Simulation summary

monoclinic Hf3TaS3Se5 (No. 6), 2D sheet, N = 2 layers by PBE+D3(BJ) -> theoretical band-gap energy 0.00 eV
trigonal SnSi4C3Ge2 (No. 156) by GGA-PBEsol -> lattice constant a 3.468 Å, c 14.71 Å